First-principles data

tin(II) bromide (Pnma, no. 62), ε_[001] = +3%, uniaxial by rev-vdW-DF2 -> electron effective mass m* 0.59 m0
CaAu2GeS2Se2 (C2, no. 5), ε_biax = +1.2% in the (100) plane by r2SCAN+D3(BJ) -> electron effective mass m* 0.32 m0
ScTlS2 (R-3m, no. 166) by HISS -> electron effective mass m* 0.60 m0
lead zirconate (R-3c, no. 167), [1-100], [0001] shear strain component = +1.5% by r²SCAN -> electron effective mass m* 0.38 m0